Computed values

D019 MoCo₃, Bi_Co, sublattice concentration 1/18 by PET-OMat-S (machine-learned potential) → ΔE_sub 3.3 eV
Sc3CoAl3Sn2 in P31m, In substituting for Al, 1 in 9 by optB88-vdW (remark: doubtful: it includes the strain energy of another functional's geometry) → ΔE_sub 0.7 eV